formula & symmetry & theory & result \\
\hline
CaMg30MnO32 & P4/mmm & r²SCAN+U & distance to the convex hull 20 meV per atom; ρ 3.65 g/cc \\
CdNpVO6 & C2/c, No. 15 & r2SCAN meta-GGA & electron density-of-states effective mass 1.7 m_0; effective density of states in the conduction band at 300 K 5.8e+19 cm⁻³; CB1–CB2 separation within the CBM spin channel 0.03 eV; m_dh* 25 m_0; effective valence band density of states (300 K) 3.1e+21 cm⁻³; energy separation to the next valence band of the same spin 0.00 eV \\
ScNi2Ge & Cmcm, No. 63 & r2SCAN meta-GGA & plasma frequency ω_p 3.61 eV; v_F,rms 4.01 ×10⁵ m/s; electrical resistivity times electron MFP 16.7 ×10⁻¹⁶ Ω m²; min. plasma freq. 2.40 eV; maximum plasma frequency 4.99 eV; ρλ product along the best axis 9.64 ×10⁻¹⁶ Ω m² \\
Pd8ZnAl2 & C2/m, No. 12 & r2SCAN meta-GGA & Pd–Al nearest-neighbor distance 2.48 Å; Pd–Zn nearest-neighbor distance 2.53 Å \\